| Crystal | Symmetry | Functional | Result |
|---|---|---|---|
| hexagonal ThScSn | P63/mmc | the Boltzmann equation for a metal (on r2SCAN's electron-phonon coupling, with PBEsol's spin-orbit correction) | r2SCAN electron mean free path at 300 K, including any spin-orbit correction 3.1 nm; phonon contribution to the electrical resistivity at 300 K 47.94 μΩ-cm; r2SCAN resistivity of a square wire of width 8 nm at 300 K, including any spin-orbit correction 37.9 μΩ-cm; electron Drude lifetime τ_D at T = 300 K from r2SCAN, with spin–orbit correction if any 7.9 fs; resistivity anisotropy ρ_max/ρ_min (r2SCAN, with any spin-orbit correction) 2.35; electrical resistivity due to phonon scattering at 300 K in the direction of highest conductivity (r²SCAN plus any spin-orbit coupling correction) 29.57 μΩ-cm |
| cubic Ti2C | - | phonons alone in r2SCAN, at 300 K | r2SCAN electron mean free path at 300 K, including any spin-orbit correction 9.5 nm; ρ_ph(300 K) from r2SCAN with any SOC correction 27.23 μΩ-cm |
| tetragonal In2SbTe | P4/mmm | the Boltzmann equation for a metal (on r2SCAN's electron-phonon coupling, with PBEsol's spin-orbit correction) | r2SCAN electron mean free path at 300 K, including any spin-orbit correction 8.5 nm; ρ_ph(300 K) from r2SCAN with any SOC correction 22.42 μΩ-cm; r2SCAN resistivity of a square wire of width 8 nm at 300 K, including any spin-orbit correction 30.1 μΩ-cm; electron Drude lifetime τ_D at T = 300 K from r2SCAN, with spin–orbit correction if any 6.5 fs; resistivity anisotropy ρ_max/ρ_min (r2SCAN, with any spin-orbit correction) 1.06; electrical resistivity due to phonon scattering at 300 K in the direction of highest conductivity (r²SCAN plus any spin-orbit coupling correction) 21.57 μΩ-cm |
| orthorhombic Sc2Al3 | Fdd2 | phonons alone in r2SCAN, at 300 K | r2SCAN electron mean free path at 300 K, including any spin-orbit correction 4.2 nm; ρ_ph(300 K) from r2SCAN with any SOC correction 42.13 μΩ-cm |
| trigonal Hf6CN2 | P-31m | the Boltzmann equation for a metal (on r2SCAN's electron-phonon coupling, with PBEsol's spin-orbit correction) | r2SCAN electron mean free path at 300 K, including any spin-orbit correction 2.7 nm; ρ_ph(300 K) from r2SCAN with any SOC correction 57.13 μΩ-cm; r2SCAN resistivity of a square wire of width 8 nm at 300 K, including any spin-orbit correction 66.2 μΩ-cm; electron Drude lifetime τ_D at T = 300 K from r2SCAN, with spin–orbit correction if any 6.6 fs; resistivity anisotropy ρ_max/ρ_min (r2SCAN, with any spin-orbit correction) 1.29; electrical resistivity due to phonon scattering at 300 K in the direction of highest conductivity (r²SCAN plus any spin-orbit coupling correction) 52.82 μΩ-cm |
| tetragonal SrZnIn2Sn | I4mm | the Boltzmann equation for a metal (on r2SCAN's electron-phonon coupling, with PBEsol's spin-orbit correction) | r2SCAN electron mean free path at 300 K, including any spin-orbit correction 9.4 nm; phonon contribution to the electrical resistivity at 300 K 35.41 μΩ-cm; r2SCAN resistivity of a square wire of width 8 nm at 300 K, including any spin-orbit correction 56.8 μΩ-cm; electron Drude lifetime τ_D at T = 300 K from r2SCAN, with spin–orbit correction if any 10.0 fs; resistivity anisotropy ρ_max/ρ_min (r2SCAN, with any spin-orbit correction) 2.48; electrical resistivity due to phonon scattering at 300 K in the direction of highest conductivity (r²SCAN plus any spin-orbit coupling correction) 28.36 μΩ-cm |
| tetragonal HfNi2Al5 | I4/mmm | the Boltzmann equation for a metal (on r2SCAN's electron-phonon coupling, with PBEsol's spin-orbit correction) | r2SCAN electron mean free path at 300 K, including any spin-orbit correction 13.9 nm; ρ_ph(300 K) from r2SCAN with any SOC correction 13.15 μΩ-cm; r2SCAN resistivity of a square wire of width 8 nm at 300 K, including any spin-orbit correction 25.0 μΩ-cm; Drude scattering time τ at 300 K 20.4 fs; resistivity anisotropy ρ_max/ρ_min (r2SCAN, with any spin-orbit correction) 2.43; electrical resistivity due to phonon scattering at 300 K in the direction of highest conductivity (r²SCAN plus any spin-orbit coupling correction) 10.57 μΩ-cm |
| orthorhombic Ni7Zn2Ga3 | Fmmm | phonons alone in r2SCAN, at 300 K | r2SCAN electron mean free path at 300 K, including any spin-orbit correction 13.9 nm; ρ_ph(300 K) from r2SCAN with any SOC correction 8.62 μΩ-cm |
| tetragonal ZrTaN | P4/nmm | the Boltzmann equation for a metal (on r2SCAN's electron-phonon coupling, with PBEsol's spin-orbit correction) | r2SCAN electron mean free path at 300 K, including any spin-orbit correction 6.5 nm; phonon contribution to the electrical resistivity at 300 K 22.22 μΩ-cm; r2SCAN resistivity of a square wire of width 8 nm at 300 K, including any spin-orbit correction 33.4 μΩ-cm; electron Drude lifetime τ_D at T = 300 K from r2SCAN, with spin–orbit correction if any 8.5 fs; resistivity anisotropy ρ_max/ρ_min (r2SCAN, with any spin-orbit correction) 1.52; electrical resistivity due to phonon scattering at 300 K in the direction of highest conductivity (r²SCAN plus any spin-orbit coupling correction) 19.67 μΩ-cm |
| TaVC | P3m1 | the Boltzmann equation for a metal (on r2SCAN's electron-phonon coupling, with PBEsol's spin-orbit correction) | r2SCAN electron mean free path at 300 K, including any spin-orbit correction 11.1 nm; ρ_ph(300 K) from r2SCAN with any SOC correction 27.99 μΩ-cm; r2SCAN resistivity of a square wire of width 8 nm at 300 K, including any spin-orbit correction 52.8 μΩ-cm; Drude scattering time τ at 300 K 25.4 fs; resistivity anisotropy ρ_max/ρ_min (r2SCAN, with any spin-orbit correction) 1.25; electrical resistivity due to phonon scattering at 300 K in the direction of highest conductivity (r²SCAN plus any spin-orbit coupling correction) 24.27 μΩ-cm |
| trigonal Sc2TiN3 | P-3m1 | phonons alone in r2SCAN, at 300 K | r2SCAN electron mean free path at 300 K, including any spin-orbit correction 7.3 nm; ρ_ph(300 K) from r2SCAN with any SOC correction 22.57 μΩ-cm |
| orthorhombic ScGe | Cmcm | phonons alone in r2SCAN, at 300 K | r2SCAN electron mean free path at 300 K, including any spin-orbit correction 8.3 nm; ρ_ph(300 K) from r2SCAN with any SOC correction 21.77 μΩ-cm |